First-principles data

compound	symmetry	case	theory	remark	result
TiGe2O6	C2	+2.25% biaxial strain in the (001) plane	PET-MAD-S 1.6 (machine-learned potential)	-	strain energy Es 2.371 meV/atom; average in-plane normal stress (+ tensile, − compressive) 1.092 GPa
Cd2Hg2SeTe3	R3m	+0.75% biaxial strain in the (0001) plane	PET-MAD-S 1.6+D3(BJ) (machine-learned potential)	-	strain energy Es 0.822 meV/atom; average in-plane normal stress (+ tensile, − compressive) 0.522 GPa
TiVCN	P4/mmm	+1% uniaxial strain along [001]	GFN1-xTB (tight binding)	-	strain energy Es 1.094 meV/atom; uniaxial stress (tension positive) 3.398 GPa
MoSSe	P-6m2	+0.8% biaxial strain in the (0001) plane	GFN1-xTB (tight binding)	doubtful: it relaxed to a cell whose proportions differ from the given one's by over 8%	strain energy Es 1.281 meV/atom; average in-plane normal stress (+ tensile, − compressive) 1.321 GPa